PBEsol gives Mo cluster with 3 atoms on a free-standing MoS2 single layer containing V_S at one in 16 top S sites (adsorption only, no surface reaction) (remark: the same calculation in r2SCAN+rVV10 missed its lab check; rests on an intact structure that is metastable against reacting with the surface; the flat form isn't level) an energy of the heaped or upright form less the flat-lying form of 0.69 eV.